Simulation summary

* RhCo8 (100) [I4/mmm, No. 139], 11.2 Å film: r2SCAN net magnetic moment μ 1.81 μB/atom